First-principles data

CsCuTe (space group P6₃/mmc) was studied in BEEF-vdW, where its bulk modulus B equals 24 GPa. Within MACE-MPA-0 (machine-learned potential), ScAg5 (space group P4/mmm) is found to have a bulk modulus B of 78 GPa. Within PET-OMAD-S (machine-learned potential), HgCd3S2Se2 (space group R3m) is found to have a bulk modulus B of 55 GPa. Bi₂O₂Se (bismuth oxyselenide) (space group I4/mmm) (pressure: 2.5 GPa) was studied in PBEsol, where its bulk modulus B equals 100 GPa. Ag₂BC₂ (space group I4/mmm) was studied in PET-OMat-S (machine-learned potential), where its bulk modulus B equals 82 GPa. Within PBEsol, SrCaPd2Si2 (space group P4mm) is found to have a bulk modulus B of 59 GPa. Ca₃PtO₄ (space group I4/mmm) was studied in PBEsol, where its bulk modulus B equals 119 GPa. Mg2ScNbO6 (space group C2/m) was studied in MACE-MPA-0 (machine-learned potential), where its bulk modulus B equals 168 GPa. Within PBEsol, ordered Mg₀.₄Cd₀.₆Se₀.₂S₀.₈ (space group Cm) is found to have a bulk modulus B of 57 GPa. Within PBEsol, Sc₂PdSi₂ (space group P4/mbm) is found to have a bulk modulus B of 129 GPa. Within PBEsol, ordered In₀.₆Ga₀.₄P (space group R3m) is found to have a bulk modulus B of 72 GPa. Within GFN1-xTB (tight binding), SnSi₂Ge₃ (space group Cm) is found to have a bulk modulus B of 74 GPa. BaCdO₂ (space group R3̄m) was studied in PBEsol, where its bulk modulus B equals 100 GPa. Within SOGGA, SnSbAsO6 (space group P312) is found to have a bulk modulus B of 114 GPa. Within HSE06, Ag₂SbGaO₄ (space group P3̄m1) is found to have a bulk modulus B of 113 GPa. Within rVV10, Ca₂CdI₅Br (space group Cm) is found to have a bulk modulus B of 17 GPa. Within PBEsol, La₂ZrNbGe₂ (space group Immm) is found to have a bulk modulus B of 70 GPa. Within EAM (force field), Ti₄Co₇Ni (space group P2/m) is found to have a bulk modulus B of 157 GPa. Hf₆Nb₂VIn₃ (space group Cmmm) was studied in r2SCAN (remark: doubtful), where its bulk modulus B equals 116 GPa. Within MACE-MPA-0+D3(BJ) (machine-learned potential), Sb₂S₂Se (space group R3m) is found to have a bulk modulus B of 41 GPa. Within MACE-MPA-0+D3(BJ) (machine-learned potential), BiAsSe₃ (space group R3m) is found to have a bulk modulus B of 44 GPa. Ca2ZnSnN (space group P4/mmm) was studied in MACE-MPA-0 (machine-learned potential), where its bulk modulus B equals 60 GPa. Within PBEsol, Zr₆Ti₄AgAu (space group I4/mmm) is found to have a bulk modulus B of 112 GPa. Within EAM (force field), Pt₂Pd₂CoNi₃ (space group C2/m) is found to have a bulk modulus B of 204 GPa.